| compound | symmetry | method | mass per unit volume [g/cm3] | decomposition energy (negative if stable) [meV per atom] | cohesive energy per atom [eV atom⁻¹] | density of states at the Fermi level [per eV per atom] |
|---|---|---|---|---|---|---|
| Hf2BiN | P63/mmc | r²SCAN | 13.70 | 212 | 5.82 | 0.40 |